Simulation summary

At the r²SCAN level, trigonal CuLaP$_{2}$Zn(10-12) surface in #156 (P termination above LaCu, from the bulk band edges) shows a conduction band minimum below the vacuum level of 3.45 eV.
At the r2SCAN with HSE06 band edges level, N on O's site in AgBiCr2O8 in I-4 (site 8g at 0.13 0.74 0.83) (remark: By its imaginary polar vibration the perfect crystal would distort at 0 K, and these numbers are for the undistorted form) shows an unpaired electron count at charge +3 of 0.00, an unpaired electron count at charge +2 of 1, an unpaired electron count at charge +1 of 0.00 and an unpaired electron count at charge -1 of 0.00.
According to HSE06, half-Heusler AsCoTi(100) surface in #216 (a half-occupied layer of Co termination above TiAs, from the bulk band edges) has a conduction band minimum below the vacuum level of 2.66 eV.
According to HSE06, the (1-10) surface of CaSi2B2O8 in P-1 (ending in 2 B over CaO4, from the bulk band edges) has a VBM depth below vacuum of 7.20 eV.